First-principles data

PET-OMAD-S (machine-learned potential) run on cubic cesium tin bromide (space group #221), biaxially strained by -0.5% in the (110) plane finished: volume per atom = 38 Å³/atom
GGA-PBE run on LiInTe2 (lithium indium telluride) (space group #156), biaxially strained by +2.25% in the (0001) plane finished: volume per atom = 35 Å³/atom